Calculated properties

Compound & Case & Method & Remark & Initial-state ΔBE(O 1s) vs. the O mean in the defect-free film [eV] & O 1s binding energy shift in the initial-state approximation, relative to the same atom without the defect [eV] \\
\hline
In-Ga-Zn oxide (amorphous, 10:1:1 metal atomic ratio) & O atom (bonded to 4 In; 2.83 Å from the defect) at interstitial H (charge +1; as a hydroxyl; nearest metals In at 2.7 Å, In at 2.7 Å, In at 2.9 Å, Zn at 3.1 Å and In at 3.1 Å) & r2SCAN meta-GGA & not checked against measurements; a learned potential made the glass; without the cell's charged background, about 0.2 eV higher per unit of positive charge; with the core hole its sign may differ & 0.33 & 0.09 \\
In-Ga-Zn oxide (amorphous, 2:1:3 metal atomic ratio) & O atom (bonded to 1 In, 1 Ga and 1 Zn; 3.72 Å from the defect) at interstitial H (charge -1; as a hydroxyl; nearest metals In at 2.5 Å, In at 2.5 Å, Zn at 2.9 Å, In at 2.9 Å and Zn at 3.0 Å) & r2SCAN meta-GGA & not checked against measurements; a learned potential made the glass; metals trap two of the electrons, and in HSE06 such forms are almost never as stable as charge +1; includes a lasting rearrangement of the glass; without the cell's charged background, about 0.2 eV higher per unit of positive charge; with the core hole its sign may differ & -0.20 & -0.21 \\
am-In$_{2}$O$_{3}$ & O atom (bonded to 4 In; to 3 In without the defect; 3.31 Å from the defect) at interstitial H (charge -1; as a hydroxyl; nearest metals In at 2.3 Å, In at 2.6 Å, In at 2.7 Å, In at 2.9 Å and In at 3.0 Å) & r2SCAN meta-GGA & not checked against measurements; a learned potential made the glass; metals trap two of the electrons, and in HSE06 such forms are almost never as stable as charge +1; includes a lasting rearrangement of the glass; without the cell's charged background, about 0.2 eV higher per unit of positive charge; with the core hole its sign may differ & 0.12 & 0.08 \\
a-Ga-Zn-O (cation ratio Ga:Zn = 1:2) & O atom (bonded to 1 Ga and 2 Zn; 3.73 Å from the defect) at interstitial H (charge -1; as a hydroxyl; nearest metals Zn at 2.4 Å, Zn at 2.4 Å, Zn at 2.4 Å, Zn at 2.7 Å and Ga at 2.9 Å) & r2SCAN meta-GGA & not checked against measurements; a learned potential made the glass; it may ionize in a larger cell; metals trap two of the electrons, and in HSE06 such forms are almost never as stable as charge +1; includes a lasting rearrangement of the glass; without the cell's charged background, about 0.2 eV higher per unit of positive charge; with the core hole its sign may differ & -0.96 & 0.05 \\
In-Ga-Zn oxide (amorphous, 2:3:1 metal atomic ratio) & O atom (bonded to 2 In and 1 Ga; 3.00 Å from the defect) at an O vacancy holding two H (charge 0; as two H on metals; the missing O was bonded to 2 In and 2 Ga; nearest metals Ga at 2.2 Å, In at 2.3 Å, In at 2.4 Å, Ga at 2.5 Å and In at 3.4 Å) & r2SCAN meta-GGA & not checked against measurements; a learned potential made the glass; with the core hole its sign may differ & -0.05 & -0.03 \\
amorphous In-Ga oxide (In:Ga = 3:1) & O atom (bonded to 3 In; 2.43 Å from the defect) at an O vacancy with one H 2.6 Å away (charge -1; as H on metal; the missing O was bonded to 3 In; the metals nearest to the vacant site are In at 1.6 Å, In at 2.2 Å, In at 2.5 Å, In at 2.8 Å and Ga at 3.0 Å) & r2SCAN meta-GGA & not checked against measurements; a learned potential made the glass; it may ionize in a larger cell; metals trap two of the electrons, and in HSE06 such forms are almost never as stable as charge +1; without the cell's charged background, about 0.2 eV higher per unit of positive charge; with the core hole its sign may differ & -0.70 & -0.25 \\
amorphous In-Zn oxide (In:Zn = 1:2) & O atom (bonded to 2 In and 2 Zn; 2.63 Å from the defect) at an O vacancy holding two H (charge 0; as two H on metals; the missing O was bonded to 2 In and 2 Zn; nearest metals Zn at 1.9 Å, In at 2.4 Å, Zn at 2.6 Å, In at 2.8 Å and Zn at 3.0 Å) & r2SCAN meta-GGA & not checked against measurements; a learned potential made the glass; with the core hole its sign may differ & 0.61 & 0.29 \\
amorphous In-Zn oxide (In:Zn = 1:5) & O atom (bonded to 1 In and 3 Zn; 3.27 Å from the defect) at an O vacancy holding one H (charge -1; as H on metal; the missing O was bonded to 2 In and 1 Zn; nearest metals In at 1.7 Å, Zn at 1.8 Å, In at 2.6 Å, Zn at 2.8 Å and In at 3.0 Å) & r2SCAN meta-GGA & not checked against measurements; a learned potential made the glass; it may ionize in a larger cell; metals trap two of the electrons, and in HSE06 such forms are almost never as stable as charge +1; without the cell's charged background, about 0.2 eV higher per unit of positive charge; with the core hole its sign may differ & -0.22 & -0.10 \\
a-Ga-Zn-O (cation ratio Ga:Zn = 5:1) & O atom (bonded to 3 Ga; 2.00 Å from the defect) at an O vacancy (charge +2; the missing O was bonded to 3 Ga; nearest metals Ga at 2.2 Å, Ga at 2.4 Å, Ga at 2.5 Å, Ga at 2.5 Å and Ga at 2.8 Å) & r2SCAN meta-GGA & not checked against measurements; a learned potential made the glass; includes a lasting rearrangement of the glass; without the cell's charged background, about 0.2 eV higher per unit of positive charge; with the core hole its sign may differ & 0.24 & 0.57 \\
a-In-Zn-O (cation ratio In:Zn = 5:1) & O atom (bonded to 4 In; 2.81 Å from the defect) at interstitial H (charge -1; as H on metal; nearest metals In at 1.8 Å, In at 2.3 Å, In at 2.5 Å, In at 3.1 Å and In at 3.1 Å) & r2SCAN meta-GGA & not checked against measurements; a learned potential made the glass; usually not the lowest form at this charge; includes a lasting rearrangement of the glass; without the cell's charged background, about 0.2 eV higher per unit of positive charge; with the core hole its sign may differ & 0.35 & -0.08 \\
a-In-Ga-O (cation ratio In:Ga = 1:5) & O atom (of a hydroxyl; neighbours Ga at 1.91 Å (which has 4 O), Ga at 2.03 Å (5 O); H at 1.005 Å; 1.0 Å from the defect) at interstitial H (charge -1; as a hydroxyl; nearest metals Ga at 2.5 Å, Ga at 2.5 Å, Ga at 2.6 Å, Ga at 2.6 Å and Ga at 2.9 Å) & r2SCAN meta-GGA & not checked against measurements; a learned potential made the glass; metals trap two of the electrons, and in HSE06 such forms are almost never as stable as charge +1; includes a lasting rearrangement of the glass; without the cell's charged background, about 0.2 eV higher per unit of positive charge; with the core hole its sign may differ & 0.77 & 0.82 \\
In-Ga-Zn oxide (amorphous, 4:1:1 metal atomic ratio) & O atom (bonded to 4 In; to 3 In without the defect; 3.45 Å from the defect) at an O vacancy holding one H (charge -1; as H on metal; the missing O was bonded to 3 In; nearest metals In at 1.4 Å, In at 2.2 Å, In at 2.6 Å, In at 3.6 Å and Ga at 3.8 Å) & r2SCAN meta-GGA & not checked against measurements; a learned potential made the glass; metals trap two of the electrons, and in HSE06 such forms are almost never as stable as charge +1; includes a lasting rearrangement of the glass; without the cell's charged background, about 0.2 eV higher per unit of positive charge; with the core hole its sign may differ & -0.07 & 0.19 \\
a-In-Zn-O (cation ratio In:Zn = 2:1) & O atom (bonded to 3 In and 1 Zn; 3.52 Å from the defect) at an O vacancy (charge +2; the missing O was bonded to 4 In; nearest metals In at 2.3 Å, In at 2.4 Å, In at 2.5 Å, In at 2.8 Å and Zn at 3.4 Å) & r2SCAN meta-GGA & not checked against measurements; a learned potential made the glass; without the cell's charged background, about 0.2 eV higher per unit of positive charge; with the core hole its sign may differ & 0.39 & 0.02 \\
amorphous In-Ga oxide (In:Ga = 1:2) & O atom (bonded to 3 Ga; 3.00 Å from the defect) at interstitial H (charge -1; as H on metal; nearest metals Ga at 1.5 Å, Ga at 1.9 Å, Ga at 2.8 Å, In at 3.0 Å and Ga at 3.1 Å) & r2SCAN meta-GGA & not checked against measurements; a learned potential made the glass; usually not the lowest form at this charge; without the cell's charged background, about 0.2 eV higher per unit of positive charge; with the core hole its sign may differ & -0.03 & 0.16 \\
In-Ga-Zn oxide (amorphous, 1:3:6 metal atomic ratio) & O atom (bonded to 4 Zn; 3.49 Å from the defect) at an O vacancy holding one H (charge -1; as H on metal; the missing O was bonded to 1 Ga and 3 Zn; nearest metals Zn at 1.5 Å, Ga at 1.7 Å, Zn at 2.0 Å, Zn at 2.3 Å and Ga at 3.4 Å) & r2SCAN meta-GGA & not checked against measurements; a learned potential made the glass; metals trap two of the electrons, and in HSE06 such forms are almost never as stable as charge +1; without the cell's charged background, about 0.2 eV higher per unit of positive charge; with the core hole its sign may differ & 0.27 & 0.05 \\
amorphous In-Ga-Zn oxide (In:Ga:Zn = 1:4:1) & O atom (bonded to 1 In and 2 Ga; 3.33 Å from the defect) at interstitial H (charge -1; as H on metal; nearest metals Ga at 1.5 Å, Ga at 2.6 Å, Ga at 2.6 Å, In at 2.9 Å and Zn at 3.2 Å) & r2SCAN meta-GGA & not checked against measurements; a learned potential made the glass; usually not the lowest form at this charge; includes a lasting rearrangement of the glass; without the cell's charged background, about 0.2 eV higher per unit of positive charge; with the core hole its sign may differ & -0.20 & 0.04 \\